At the PET-OMat-S (machine-learned potential) level, InAl2NAs2 (space group Imm2) (remark: without LO-TO splitting) shows a highest phonon wavenumber at q = 0 (without LO–TO splitting) of 442 cm^-1.
At the GGA-PBE level, YSc4N5 (space group R-3m) (remark: without LO-TO splitting) shows a highest phonon wavenumber at q = 0 (without LO–TO splitting) of 611 cm^-1.
At the PET-OMAD-S+D3(BJ) (machine-learned potential) level, ordered In0.5Ga0.5Se (space group P-6m2) (remark: without LO-TO splitting) shows a highest phonon wavenumber at q = 0 (without LO–TO splitting) of 293 cm^-1.
According to PBEsol+D3(BJ), ordered InP0.5As0.25Sb0.25 (space group R3m) (remark: without LO-TO splitting) has a highest phonon wavenumber at q = 0 (without LO–TO splitting) of 324 cm^-1.